- dehydrated a-SiO2 surface carrying free OH groups (1.4 per nm²) alongside strained, exposed Si atoms, C atom (in C11H13Hf; bonded to 3 H and Hf) of reacted HfCp2Me2 (split into C11H13Hf (on O) and CH3 (on Si)), surface coverage 0.69 nm⁻²: r2SCAN+rVV10 (remark: one small patch, and a learned potential made the glass; the surface is metastable, as it has a lower form; other products may be lower) distance from C to its nearest bonded H neighbour 1.09 Å, length of the longest carbon–hydrogen bond 1.10 Å, bond length d(C-Hf) 2.25 Å, z coordinate relative to the highest non-hydrogen atom of the slab without adsorbate 2.9 Å
- 2H-WS2 (space group P63/mmc, #194), Ti_i: r2SCAN+rVV10 Bader charge on Ti for defect charge state q = +2 1.49 e, Bader charge on Ti for defect charge state q = +1 1.32 e, Bader charge on Ti for defect charge state q = 0 1.31 e
- amorphous mixed oxide of indium, gallium and zinc in the atomic proportions 1:1:4, O atom (of a hydroxyl; neighbours Ga at 1.88 Å (which has 4 O), Zn at 2.05 Å (5 O), Zn at 2.24 Å (5 O); H at 1.010 Å; 1.01 Å from the defect) at interstitial H (charge +1; as a hydroxyl; nearest metals Zn at 2.3 Å, Ga at 2.4 Å, Ga at 2.7 Å, Zn at 2.8 Å and Zn at 3.2 Å), broadening of 1 eV, energy axis shifted so the ZnO peak matches experiment: LAK with a full core hole on r2SCAN geometries (remark: such values missed their lab check; a learned potential made the glass; includes a lasting rearrangement of the glass) O K-edge onset energy (σ = 0.25 Mb) 534.04 eV, spectral centroid E_c of the oxygen K-edge absorption in the range 528 to 548 eV 539.72 eV, O K-edge XAS peak position (1st of 2 peaks) 538.0 eV, O K-edge absorption peak energy (2nd of 2 peaks) 540.3 eV
- low-density a-InGaZnO4 (ρ = 5.53 g/cm³), Ga atom (bonded to 5 O; 3.53 Å from the defect) at interstitial H (charge +1; as a hydroxyl; nearest metals Zn at 2.5 Å, Zn at 2.5 Å, In at 2.8 Å, Zn at 3.4 Å and In at 3.5 Å): r2SCAN (remark: such values missed their lab check; a learned potential made the glass) ⁷¹Ga quadrupolar coupling constant C_Q -13.6 MHz, quadrupolar asymmetry 0.73
- surface reaction Ru(OH)* + H* → Ru* + H2O* on the Al-terminated RuAl(100) surface: RPBE//rev-vdW-DF2 (remark: this method puts whole depositions too far uphill) ΔE_rxn (species adsorbed separately) 0.57 eV
- gaseous MoO(NH2), name: amidooxomolybdenum: r2SCAN-D4//ωB97X-D3(BJ) (remark: the doublet is spin-contaminated, so the true gap may differ much) doublet–quartet electronic energy gap (E_D − E_Q) 0.51 eV
- N in-diffusion saddle point at the (110)-oriented Mo surface, the most weakly bound atom of an adsorbed layer of 5.3 N atoms/nm² (3 per cell), with the others left on the surface, between its most stable site up to 2.15 Å deep and that 2.15 to 4.3 Å deep: rev-vdW-DF2 N local-mode frequency, lower of two normal to the migration path, host frozen 586 cm⁻¹, N vibrational frequency (higher of two transverse modes, frozen lattice) 699 cm⁻¹
- Mo(NH)Br* → Mo(NH)* + Br* on the Mo/N-terminated β-Mo2N(001) surface: harmonic transition-state theory on RPBE//rev-vdW-DF2 (remark: the program warned about an electronic state; the saddle has no imaginary mode on a rigid slab) common logarithm of the rate constant of the back reaction in s⁻¹ per site, at 300 °C and unit coverages 11.8
- the aqueous cleavage of the Si-O bond of Si(OSiH3)F2-OSiH3 (a cluster model of SiO2) by HF, 3 further explicit waters, etchant at 1 mol/L, associative path: LC-ωPBE-D3(BJ)/SMD//B3LYP-D4 (remark: this method missed its lab check; in ωB97M-V/SMD it lies below a neighboring minimum, so is no barrier from that side) relative Gibbs energy of TS2 (hydrogen transfer, 25 °C, separated reactants as zero) 35.0 kJ mol⁻¹
- the gas-phase dissociation GaCpMe2 → GaMe2 + Cp: PBE0-D3(BJ)//ωB97X-D3(BJ) (remark: not checked against measurements) energy required to break the bond at T = 0 K 2.89 eV
- unsupported 6-cation-layer (010) slab cleaved from ferroelectric o-HfO2 (Pca21), polar axis along c, 2 H2O adsorbed on each surface per 26 Å² cell: HSE06 on r2SCAN+rVV10 geometries (remark: not checked against measurements; sensitive to the arrangement of H) unsigned vacuum potential jump ΔV_vac between opposite faces 0.00 eV, shift in bulk-based ionization potential from the bare-slab value (averaged over both surfaces) -0.54 eV
- free-standing h-BN monolayer with one B vacancy and one W adatom, at 2% biaxial tensile strain: HSE06+rVV10 on r2SCAN+rVV10 geometries (remark: the same calculation in r2SCAN+rVV10 missed its lab check) binding energy at the most stable site, relative to the free atom (positive = bound) 10.79 eV, energy of the transition state for crossing the sheet, with the free atom as zero -9.65 eV, ΔE at the most stable site, relative to an adatom on the defect-free sheet -10.43 eV, saddle-point energy for permeation through the sheet, relative to an adatom on the pristine sheet -9.29 eV
- a stack of pseudomorphic Ge on Si0.25Ge0.75(001), interface 2: HSE06 (remark: this method missed its lab check) valence band offset (VBM of Ge less that of Si0.25Ge0.75) 0.23 eV
- the reaction CH3C(CH2)CH3* → CH3C(CH2)CH2* + H* on Ru(0001): optB88-vdW//rev-vdW-DF2 (remark: not checked against measurements) ΔE_rxn (species adsorbed separately) -0.34 eV
- an N dangling bond (backed by two Ga and one Al) near the interface of Si3N4 on the polar faces of Al0.25Ga0.75N, 0.8 Å into the Al0.25Ga0.75N from interface 2, the N face, (000-1), of Al0.25Ga0.75N against Si3N4, total charge 0, reaction: N• + H2 → N-H + H: r2SCAN + transition-state theory with a kT/h prefactor (remark: one path at one site in one model; the released atom ends up bonded, not free; more than one step, with one saddle converged; not checked against measurements) lg(k_f/s⁻¹), ZPE-corrected, at 125 °C 9.2, lg(k_f/s⁻¹), ZPE-corrected, at 400 °C 10.9, log10(k_reverse [s⁻¹]) at 125 °C, incl. ZPE 4.2, log10(k_reverse [s⁻¹]) at 400 °C, incl. ZPE 8.0
- WOCl4 + SiCl2 → WO(SiCl3)Cl3 (insertion, gas phase): ωB97X-D3(BJ) entropy change of the reaction at 298 K and 1 bar -169.3 J/(mol K), change in zero-point energy on reaction 6.2 kJ mol⁻¹